Calculated properties

At the r2SCAN level, Na2AgSbS4 (I-4) shows a cell volume per atom of 26.8 A^3/atom.